DFT results

compound	case	functional	energy relative to the P3m1 structure [meV/atom]
wurtzite SiC	initialized in the wurtzite phase	PET-OMAD-S+D3(BJ) (machine-learned potential)	3.20